DFT results

Task: estimate the rev-vdW-DF2 result for Ru(CH3NC(CH2)NCH3)(Me-amd)(CO)2 adsorbed on Ru(10-11) (Me-amd: N,N'-dimethylacetamidinate).
Answer: total net Bader charge summed over the adsorbate atoms -1.48 e, work function shift on adsorption at 1 adsorbate per 1.59 nm² -0.91 eV and top harmonic vibrational frequency of the adsorbed species 3104 1/cm

Task: estimate the rev-vdW-DF2 result for MoCp adsorbed on Mo(321).
Answer: total net Bader charge summed over the adsorbate atoms -1.06 e, work function shift on adsorption at 1 adsorbate per 1.11 nm² -0.47 eV and top harmonic vibrational frequency of the adsorbed species 3062 1/cm